Formula; Space group; Method; Calculated electronic band gap [eV]
TiCoNiPt; Pmmm, orthorhombic; r2SCAN; 0.00
NaPu2F8; P-1, triclinic; HSE06; 0.26